Crystal  Symmetry  Case  Method  Remark  Result
YIrGe  Pnma, No. 62  -  OFR2  doubtful: it includes the strain energy of another functional's geometry  formation enthalpy -1.0 eV/atom
LaYGa2  P4/mmm, No. 123  Hg dopant on a Ga site (Hg_Ga), 1 in 16  HSE  -  D(E) averaged from about 0.4 eV below to about 0.4 eV above E_F 0.425 states/eV per atom
LuCoH3  Cmcm  (100) surface, 3.5 Å film  GGA-PBEsol  -  electron affinity χ 2.7 eV
PtAl4Ge  P4/mmm, No. 123  (101) slab, 3.4 Å film  HSE  -  D(E) averaged from about 0.2 eV below to about 0.2 eV above E_F 0.227 states/eV per atom